First-principles data

Calculations on a substitutional Cd impurity at the Ga site (site 2 of 2) in InGa<sub>2</sub>Al<sub>3</sub>N<sub>6</sub> in P3m1 (sublattice concentration 1/6) with DFT-PBE (remark: doubtful) yield a net spin magnetization integrated over the cell of 0.250 μB and a maximum site-projected spin moment of 0.057 μB.
Calculations on a (1 1 0)-oriented zinc blende SiGe surface (11.9 Å layer with hydrogen surface passivation) with DFT-HSE06 yield a calculated E<sub>g</sub> (direct) of 1.715 eV.
With DFT-r2SCAN, we obtain for chalcopyrite AgGaSe<sub>2</sub> in I-42d a harmonic average of the effective mass of holes over crystal directions of 0.246 mₑ.
With PET-OMat-S (machine-learned potential), we obtain for ZrTi<sub>5</sub>N<sub>6</sub> in C2/m an enthalpy of formation of -1.8 eV atom⁻¹.
Calculations on neutral O in an interstitial position in ZrMoN<sub>2</sub> in P-6m2 (simulation box of 32 atoms) with DFT (LDA) yield a D(E) averaged from about 0.4 eV below to about 0.4 eV above E<sub>F</sub> of 0.431 states/eV per atom.
With DFT (LDA), we obtain for a (1 1 0)-oriented AgInS<sub>2</sub> surface in Pna2<sub>1</sub> (film thickness 10.6 Å) an ionization potential (IP) of 5.9 eV.
Calculations on a neutral P vacancy (next to 1 Al and 3 Ga) in GaAlNP in P3m1 (under -1% of biaxial strain in the (0001) plane (on the ordered crystal's own axes), 32-atom cell) with PBE0 (remark: doubtful) yield a net spin magnetization integrated over the cell of 0.500 μB and a maximum site-projected spin moment of 0.065 μB.
With vdW-DF, we obtain for a (11-20)-oriented Al<sub>2</sub>NP surface in R3m (film thickness 3.5 Å) an electron affinity of 3.1 eV.